PdAu2In (P3m1)
functional: rSCAN
density of states within about 0.2 eV of the Fermi level: 0.353 states/eV per atom
mean Fermi velocity: 7.816 10⁵ m/s

Pd8Cd intermetallic (I4/mmm)
functional: SCAN+rVV10
density of states within about 0.2 eV of the Fermi level: 1.287 states/eV per atom

RuCo3Ni3 (R3m), +2.25% biaxial strain in the (0001) plane
functional: r2SCAN+rVV10
remark: doubtful: the average over energy may be far from the value at the Fermi level itself, and can even change the other way
density of states within about 0.2 eV of the Fermi level: 1.135 states/eV per atom

Zr2FeCoNi2GaAl (Pmm2)
functional: DFT-PBEsol
density of states within about 0.2 eV of the Fermi level: 0.727 states/eV per atom
spin polarisation near the Fermi level: 15.27 %
largest spin moment on one atom: 0.882 μB

niobium molybdenum oxide NbMoO5 (Amm2), at 2 GPa
functional: DFT (LDA)
density of states within about 0.2 eV of the Fermi level: 0.401 states/eV per atom
spin polarisation near the Fermi level: 1.27 %
largest spin moment on one atom: 0.129 μB

BaAgZn6 (P4/mmm)
functional: DFT-PBEsol
density of states within about 0.2 eV of the Fermi level: 0.484 states/eV per atom

PuNi3 intermetallic (Pm-3m)
functional: DFT-PBEsol
remark: doubtful
density of states within about 0.2 eV of the Fermi level: 2.809 states/eV per atom
spin polarisation near the Fermi level: 96.60 %
largest spin moment on one atom: 4.411 μB

SrMg6Al2 intermetallic (P4/mmm), +1.5% biaxial strain in the (001) plane
functional: vdW-DF-cx
remark: doubtful
density of states within about 0.2 eV of the Fermi level: 0.390 states/eV per atom
energy relative to the unstrained cell: 1.805 meV/atom

Nb4Zn3 intermetallic (P6/mmm), on the lattice of Nb4Al3
functional: DFT-PBEsol
remark: doubtful
density of states within about 0.2 eV of the Fermi level: 0.654 states/eV per atom

Au2CuIn (P4/mmm)
functional: DFT (LDA)
density of states within about 0.2 eV of the Fermi level: 0.292 states/eV per atom
mean Fermi velocity: 11.56 10⁵ m/s

La2Zn5Al3 intermetallic (P-4m2)
functional: SOGGA
remark: doubtful
density of states within about 0.2 eV of the Fermi level: 0.383 states/eV per atom

iridium palladium germanide IrPd2Ge4 (P-1), +2% uniaxial strain along [001], other dimensions held
functional: DFT-r2SCAN
density of states within about 0.2 eV of the Fermi level: 0.310 states/eV per atom
energy relative to the unstrained cell: 5.007 meV/atom
uniaxial stress, positive in tension: 4.846 GPa

TaWMo2C4 (P3m1)
functional: revTPSS
density of states within about 0.2 eV of the Fermi level: 0.347 states/eV per atom

VAl8 intermetallic (I4/mmm)
functional: PBEsol+SOC
density of states within about 0.2 eV of the Fermi level: 0.610 states/eV per atom
largest spin moment on one atom: 0.710 μB
largest orbital moment on one atom, in size: 0.011 μB

Hf2NbIn intermetallic (Cmcm)
functional: optPBE-vdW
density of states within about 0.2 eV of the Fermi level: 0.921 states/eV per atom

zinc indium antimonide Zn2InSb2 (I4/mmm), +1.2% biaxial strain in the (110) plane
functional: DFT-PBEsol
density of states within about 0.2 eV of the Fermi level: 0.342 states/eV per atom
energy relative to the unstrained cell: 0.803 meV/atom
mean in-plane stress, positive in tension: 0.396 GPa

CaIrNi intermetallic (Imma)
functional: BLYP
density of states within about 0.2 eV of the Fermi level: 0.780 states/eV per atom

lanthanum indium oxide La4In2O (I4/mmm)
functional: r2SCAN+D3(BJ)-ATM
density of states within about 0.2 eV of the Fermi level: 0.599 states/eV per atom

Ta3Mo4 (I4/mmm)
functional: DFT-HSE06
density of states within about 0.2 eV of the Fermi level: 0.462 states/eV per atom

Mn4C3O (R-3m)
functional: DFT-PBEsol
density of states within about 0.2 eV of the Fermi level: 0.510 states/eV per atom
spin polarisation near the Fermi level: -31.61 %
largest spin moment on one atom: 2.228 μB

B2 IrAl (Pm-3m), +0.75% biaxial strain in the (111) plane
functional: SCAN+rVV10
remark: doubtful
density of states within about 0.2 eV of the Fermi level: 0.246 states/eV per atom
mean Fermi velocity: 4.311 10⁵ m/s

manganese copper phosphide MnCu5P (P4/mmm)
functional: MGGAC
density of states within about 0.2 eV of the Fermi level: 0.368 states/eV per atom
spin polarisation near the Fermi level: -10.45 %
largest spin moment on one atom: 4.164 μB

Mg5NiIn intermetallic (P4/mmm), +0.75% biaxial strain in the (001) plane
functional: DFT-r2SCAN
density of states within about 0.2 eV of the Fermi level: 0.378 states/eV per atom
mean in-plane stress, positive in tension: 0.524 GPa

2H-tantalum(IV) selenide (P6_3/mmc), +1.2% uniaxial strain along [1-100]
functional: HSE06+D3(BJ)
density of states within about 0.2 eV of the Fermi level: 0.644 states/eV per atom
energy relative to the unstrained cell: 1.434 meV/atom
uniaxial stress, positive in tension: 1.912 GPa